At the HSE06 (relaxed in HSE06) level, O at an interstitial site in low-density amorphous InGaZnO$_4$, ρ = 5.53 g cm⁻³ (at a site where it rests at charge 0 as a peroxide ion, with O bonded to Zn at 2.00 Å, In at 2.12 Å, Zn at 2.35 Å, In at 2.64 Å, and O bonded to In at 2.09 Å) (remark: a learned potential made the glass; not checked against measurements, and a related check on crystals missed; the RPA puts such levels lower in energy; one site in one model) shows a (0/2-) thermodynamic transition level below the conduction band edge of 1.54 eV.
According to HSE06, chromium in an interstitial position in silicon (charge +1, spin 5/2, about Td symmetry, nucleus: Si with 4 Si at 2.35 to 2.42 Å and 1 Cr at 2.75 Å, 2.75 Å from the atom with the most spin, mean of 6 alike) (remark: the isotropic part lacks core polarization) has a ²⁹Si HFC A$_{xx}$ (principal value of smallest magnitude) of -1.62 MHz, a ²⁹Si principal hyperfine coupling constant (intermediate in magnitude) of 2.48 MHz and a ²⁹Si principal hyperfine coupling constant of largest magnitude of 2.91 MHz.
According to PBEsol on r2SCAN geometries, Be on In's site at the antiphase boundary on (110) in InAs [F-43m] (after sliding sideways from the ideal structure, charge -1) (remark: not checked against measurements; the reference site may not be converged) has a ΔE$_{seg}$ (site adjacent to the fault plane, nearest position, negative = segregation favored) of 0.099 eV and a minimum segregation energy among sites near the fault, negative if attractive of 0.038 eV.
At the PBEsol level, As_Si at the CoSi$_2$(111) (Si-terminated)/TaN(0001) (WC-type, Ta-terminated) coincidence interface (one solute atom per 0.86 nm², matched at 7:12 surface cells, rotated by 10.9°, TaN strained by -2.2% and -2.2%) (remark: not checked against measurements; an idealized interface, with no sites tried inside the TaN) shows a min E$_{seg}$ vs. substitutional solute in bulk CoSi$_2$ (E$_{seg}$ < 0: segregation favored) of -0.40 eV.
At the binary-encounter-Bethe (BEB) theory on Hartree-Fock orbitals with an ωB97M-V threshold level, gaseous HfCl3(OMe) (name: trichloro(methoxo)hafnium) (remark: not checked against measurements; Hartree-Fock's electronic state may differ from DFT's) shows a total ionization cross section at an incident electron energy of 12 eV of 0.0764 Å², a total ionization cross section at an incident electron energy of 15 eV of 1.47 Å², a total ionization cross section at an incident electron energy of 20 eV of 5.34 Å², a total ionization cross section at an incident electron energy of 30 eV of 10.7 Å², a total ionization cross section at an incident electron energy of 50 eV of 15.2 Å² and a total ionization cross section at an incident electron energy of 70 eV of 16.3 Å².
At the r2SCAN+rVV10 level, monoclinic (P21/c) Hf0.5Zr0.5O2 with Te on 3.12% of the cation sites (stress-free, one quasi-random Zr16Hf15TeO64 cell) shows a tr(ε^S)/3 (static, relative) of 19.1, a smallest principal static relative permittivity, strain-clamped of 15.8, a middle principal static relative permittivity at fixed strain of 20.2 and a highest principal static k value at fixed strain of 21.3.
At the HSE06-D3(BJ)//r2SCAN+rVV10 level, the etch step (*Ge)2(*GeCl)GeCl + H2O(g) → (*Ge)2(*GeCl)Ge(OH) + HCl(g) (H2O replacing Cl) on Ge(100)-(2×1), with one Cl on each dimer atom (1.28 nm² cell) (remark: r2SCAN+rVV10 missed its lab check on barriers) shows an E$_a$ (from the adsorbed state) of 0.89 eV, a saddle-point energy relative to the separated-reactant asymptote of 0.39 eV, a backward activation energy E$_a$,b (adsorbed products as reference) of 0.02 eV and an overall barrier height (greatest energy of any state above any preceding one, desorption steps included) of 1.15 eV.
At the B2GP-PLYP-D3(BJ)//ωB97X-D3(BJ) level, the gas-phase dissociative ionization e⁻ + PH2Et → PHEt + H⁺ + 2 e⁻ (remark: not checked against measurements) shows a thermodynamic threshold (T = 0 K) of 16.93 eV.
According to RPBE, the β-Sn (102)[010] symmetric tilt grain boundary (remark: the same calculation in r2SCAN missed its lab check; a lower structure may exist; may depend on the cell's size; sensitive to the k-points) has a σ$_{GB}$ (grain boundary energy) of 0.184 J/m².
According to PBE0-D3(BJ)/SMD//B3LYP-D4, Ge-Ge bond cleavage in GeH(GeH$_3$)(OH)-GeH$_3$ (a cluster model of germanium) by OH⁻ in aqueous solution (3 further explicit waters, etchant at 1 mol/L, associative path) (remark: this method missed its lab check; the change with temperature is unreliable; ωB97M-V's barriers for Ge and SiGe are far above those from measured etch rates) has a log10 of the pseudo-first-order Eyring rate constant per bond in s⁻¹ at 80 °C and 1 mol/L etchant of 0.1.
According to one-shot HSE06 on r2SCAN+rVV10 orbitals and geometries, a free-standing (110) film of 6 cation layers cut from tetragonal (P42/nmc) Hf0.5Zr0.5O2 (indexed on a 3.6 × 3.6 × 5.2 Å cell, Hf and Zr in alternate planes, with 2 HF taken up on each face per 26 Å² cell) (remark: not checked against measurements; it may have no barrier to the lower form; sensitive to the arrangement of H; only metastable; the k-mesh can miss a band edge) has a two-surface average ionization energy (IE) of 8.25 eV, an EA (average of both surfaces) of 2.04 eV and a theoretical energy gap (counting any surface states) of 6.21 eV.
At the HSE06 on r2SCAN+rVV10 geometries level, HfO$_2$ in the antipolar orthorhombic phase, space group Pbca (No. 61) (clamped to the polar phase's (111) plane at -3% biaxial strain, in its own lowest orientation) (remark: not checked against measurements) shows a film energy relative to the polar orthorhombic phase (Pca2_1) film of -24.7 meV per formula unit.
According to a mean-field microkinetic model on rev-vdW-DF2 (worse than guessing on published processes), thermal ALD of Rh on Rh(111) from Rh(CH2CHCH2)(CO)2, then H2O2 (doses: 10 Pa for 2 s then 100 Pa for 10 s, with 5 s purges) (remark: this model missed its lab check; depends on steps whose barriers are unknown; the model has no sink for the precursor's carbon, so any that stays limits growth; unlimited, CVD-like growth from an endless supply of gas, with solid C favoured) has a net GPC (Rh, 300 °C) of 16 atoms/nm² and a net GPC (Rh, 400 °C) of 300 atoms/nm².
At the harmonic transition-state theory on optB88-vdW//rev-vdW-DF2 level, the surface reaction NH$_3$* + F* → NH$_2$* + HF* on the Si-terminated CoSi$_2$(111) surface (remark: the same calculation in rev-vdW-DF2 missed its lab check on barriers; a lower minimum lies just before the saddle) shows a log10 of the forward rate coefficient in s⁻¹ per surface site at 200 °C, for unit coverages of the reactants of 0.4, a log10 of the forward rate coefficient in s⁻¹ per surface site at 300 °C, for unit coverages of the reactants of 2.5 and a log10 of the forward rate coefficient in s⁻¹ per surface site at 400 °C, for unit coverages of the reactants of 4.1.
At the transition-state theory on r2SCAN+rVV10 level, the reaction C5H9O2* + H2O → tBuCOOH + OH* at a full inhibitor layer of pivalic acid (bound by tBuCOOH → C5H9O2* + ½ H2; 3.4 per nm²) on pristine Cu(111) (1.48 nm² cell, gas at 10 Pa) (remark: this method missed its lab check on layers' densities and losses) shows an E$_a$,des of the gaseous product at 250 °C (Arrhenius) of 0.98 eV, a lg(A/s⁻¹), desorption of the gaseous product, T = 250 °C of 17.8 and a log10(k$_{des}$/s⁻¹) of the gaseous product at 250 °C of 8.4.
At the rev-vdW-DF2 level, formation of cyclo[C(CH$_2$CH$_3$)(O)CCHCHCH]* and H* from cyclo[C(CH$_2$CH$_3$)(O)CHCHCHCH]* on the Ru(10-15) facet (remark: not checked against measurements) shows a reaction energy with each species adsorbed separately of -0.14 eV.
At the PBEsol on r2SCAN+rVV10 geometries level, an Al_Hf–V_O pair at the 180° domain wall lying in the (010) plane of the polar o-phase (Pca2₁) of Hf$_{0.5}$Zr$_{0.5}$O$_2$ (with the tetragonal pattern kept and the polar layers in register, cations ordered in planes that alternate along c, charge +1, defect at (0, 0, 0) and (0.25, -0.25, -0.25) of the non-polar parent's cell, 3-fold O site, one defect per 53 Å² of wall) (remark: not checked against measurements; the wall slides freely from some places; the wall is held partway through a step, so it depends on the defects' spacing; uncorrected for its images' field, which can attract the wall) shows a binding energy of the defect to the domain wall, positive for attraction of 0.239 eV.
At the r²SCAN level, t-phase HfO$_2$ (P42/nmc) with 12.5% La (cation-site basis) and 3.12% compensating O vacancies (O-site basis) (stress-free, one quasi-random Hf28La4O62 cell) (remark: the same calculation in r2SCAN+rVV10 missed its lab check; the tetragonal cell is distorted, and is tetragonal only on average; linear only in small fields; nearer to cubic than to tetragonal) shows a tr(ε^S)/3 (static, relative) of 31.2, a smallest principal static relative permittivity, strain-clamped of 26.3, a middle principal static relative permittivity at fixed strain of 28.5 and a highest principal static k value at fixed strain of 38.8.
At the r²SCAN level, Al$_{0.83}$Sc$_{0.17}$N:Lu (4.17 cat%), layered hexagonal structure with the layers fixed flat (stress-free, one quasi-random Al38Sc8Lu2N48 cell) (remark: not checked against measurements) shows an a of 3.387 Å and a c-axis length of 4.266 Å.
At the RPBE on rescaled r2SCAN geometries level, B trapped at a vacancy of C in TaC [Fm-3m] (B next to 6 Ta) (remark: not checked against measurements) shows a binding energy E$_b$ between the vacancy and the B interstitial (zero-point vibrations omitted, positive if binding is favourable) of 4.18 eV and a vacancy trap binding energy for the boron interstitial (attraction positive, r2SCAN ZPVE included) of 4.18 eV.
At the RPBE//r2SCAN+rVV10 level, the removal of one surface atom as PCl3(g) on HCl/InP(110) (8.2 molecules nm⁻² adsorbed on the clean surface) (1.47 nm² cell) (remark: not checked against measurements; a rebuilt layer, which a real surface needn't reach; an upper bound) shows a ΔE$_{removal}$ at the most favorable site found, with any ligands drawn from the surface of 1.95 eV.
According to r2SCAN+rVV10, Gd-doped monoclinic HfO$_2$ (P21/c) with Gd on 6.25% of cation sites and charge-compensating vacancies on 1.56% of O sites (clamped to the polar phase's (111) plane at -2% biaxial strain, in its own lowest orientation, one quasi-random Hf30Gd2O63 cell) (remark: the monoclinic phase is strongly distorted) has an effective coordination number around Gd of 6.7, an average bond distance of Gd to its bonded neighbors of 2.312 Å, an effective coordination number around Hf of 6.3, an average bond distance of Hf to its bonded neighbors of 2.112 Å, an effective coordination number around O of 3.3 and an average bond distance of O to its bonded neighbors of 2.123 Å.
According to PW6B95-D3(BJ)//ωB97X-D3(BJ), the encounter complex of TaCl$_5$ and CH$_3$CH(CH$_3$)OH in the gas-phase protolysis yielding Ta(CH$_3$CH(CH$_3$)O)Cl$_4$ and HCl (singlet) (remark: not checked against measurements) has a H$_{rel}$ (298 K, separated reactants as zero) of -94.1 kJ/mol.
At the r²SCAN level, a Ga atom (neighbours O at 1.87, 1.92, 1.93, 1.95 and 2.00 Å; nearest metal In at 2.97 Å) in a-In–Ga–Zn–O with cation ratio In:Ga:Zn = 3:1:2 (defect-free, quenched sample 6) (remark: not checked against measurements; a learned potential made the glass) shows a Ga 1s BE shift (initial state only) vs. mean Ga BE of the defect-free film of -0.07 eV.
At the HSE06+rVV10 on r2SCAN+rVV10 geometries level, one Mn atom adsorbed on 2% biaxially tensile-strained free-standing monolayer h-BN with a single B vacancy (where it lands, in a periodic sheet of 71 atoms) shows an E$_{HOMO}$ vs. vacuum level on the side with the atom of -5.32 eV and a LUMO energy referenced to vacuum at the atom-bearing face of -3.37 eV.
At the r²SCAN level, the Ru(0001)/Ti(0001) coincidence interface with a solute O atom (one solute atom per 1.01 nm², matched at 16:13 surface cells, rotated by 13.9°, Ti strained by 2.2% and 2.2%) (remark: not checked against measurements; an idealized interface, with no sites tried inside the Ti; a lower structure may exist) shows a segregation energy at the most stable site, relative to an interstitial site in bulk Ru (negative = favorable segregation) of -6.03 eV.
According to harmonic transition-state theory on rev-vdW-DF2, the reaction CCCH(O)O* → HCOO* + C2* on Mo(321) (remark: this method missed its lab check on barriers) has a base-10 logarithm of the forward reaction rate constant in s⁻¹ at 200 °C of 9.8, a base-10 logarithm of the forward reaction rate constant in s⁻¹ at 300 °C of 10.5, a base-10 logarithm of the forward reaction rate constant in s⁻¹ at 400 °C of 10.9 and a log₁₀(k_−1/s⁻¹), reverse step, per site with θ = 1 for each reacting adsorbate, T = 300 °C of 5.8.
According to PBEsol on rescaled r2SCAN geometries, (111) cleavage with Se replacing Al atoms at the fracture plane in aluminum [Fm-3m, cubic] (3.63 Se per nm² or 1 per 4 primitive cells of the plane, neutral cell, cut between atomic planes 2.30 Å apart) (remark: not checked against measurements) has an energy per unit cross-sectional area to cleave into two relaxed surfaces of 1.112 J/m².
According to PBE0-D3(BJ), gaseous Mo(PF3)6 has a μ of 0.01 D, a HOMO energy (E$_{HOMO}$) of -7.92 eV, a theoretical HOMO-LUMO gap of 6.47 eV, a ZPVE of 170.9 kJ/mol and a S°(298 K) of 793 J/(mol K).
According to r²SCAN, a Zn atom (bonded to 4 O; to 3 O without the defect; 3.09 Å from the defect) at interstitial H (charge -1; as a hydroxyl; nearest metals Zn at 2.5 Å, Zn at 2.5 Å, Zn at 2.6 Å, Zn at 2.6 Å and Zn at 3.1 Å) in amorphous Ga-Zn oxide (Ga:Zn = 1:5) (remark: not checked against measurements; a learned potential made the glass; metals trap two of the electrons, and in HSE06 such forms are almost never as stable as charge +1; includes a lasting rearrangement of the glass; without the cell's charged background, about 0.2 eV higher per unit of positive charge; with the core hole its sign may differ) has a Zn 1s BE shift (initial state only) vs. mean Zn BE of the defect-free film of -0.08 eV and an initial-state contribution to the Zn 1s binding energy shift, referenced to the same atom with no defect present of -1.19 eV.
At the RPBE on r2SCAN geometries level, silver diffusion by exchange with a vacancy in zirconium nitride [Fm-3m, cubic] (on N's site, paired with a vacancy of N) (remark: not checked against measurements; activation energies built on it missed their lab check) shows a migration barrier in all three dimensions of 3.00 eV and a highest saddle-point energy for solute jumps, relative to the most stable solute–vacancy pair of 2.40 eV.
According to r2SCAN+rVV10, Ge-substituted rutile TiO$_2$ (1 Ge_Ti per 8-f.u. cell) ((110) film clamped to the lattice of MoO2, space group Cm) (remark: not checked against measurements; for one orientation of the dopants) has a VBM O fraction of 0.95, a VBM Ti fraction of 0.05, a CBM Ti fraction of 0.89 and a CBM O fraction of 0.07.